{"formula": "Si(100)-(2×1), with one F on each dimer atom", "case": "etch step (*Si)2(*SiF)Si• + C2F6(g) → (*Si)2(*SiF)SiF + CF3(CF2)(g) (the dangling bond taking F from C2F6), 1.18 nm² cell", "xc": "r2SCAN+rVV10", "difference in zero-point energy between the transition state and the adsorbed state (TS minus adsorbed) [eV]": -0.07, "change in zero-point energy from the separated reactants to the transition state [eV]": -0.05, "change in zero-point energy on adsorption, before reaction [eV]": 0.02, "zero-point energy correction to the reaction energy, from separated reactants to separated products [eV]": -0.05}
{"formula": "H-terminated Si(110)", "case": "reaction H* + H* → H2(g) (recombinative desorption) at two top atoms that surface each other across a trough (Si-H and Ge-H), 1.25 nm² cell", "xc": "r2SCAN+rVV10", "change in activation barrier due to zero-point energy [eV]": -0.09, "ZPE(separated products) − ZPE(initial state) [eV]": -0.15}
{"formula": "a-SiO2 with Si-CH3 species at an areal density of 4.1 nm⁻²", "case": "etch step (*O)3Si(CH3) + HF(g) + HF(g) → (*O)3SiF + CH4(g) + HF(g) (HF replacing CH3, with a second HF as the proton's relay), at the Si that starts bonded to O at 1.61, O at 1.64, O at 1.66 and C at 1.84 Å, whose 1.84 Å bond breaks, 1.45 nm² cell", "xc": "r2SCAN+rVV10", "remark": "one patch of a glass that a learned potential made; one site of one small amorphous model", "zero-point energy term ΔZPE in the reaction barrier from the adsorbed state [eV]": -0.07, "vibrational zero-point correction to the saddle-point energy relative to the infinitely separated reactants [eV]": 0.07, "E_coads(with ZPE) − E_coads(without ZPE) for both molecules before reaction [eV]": 0.14}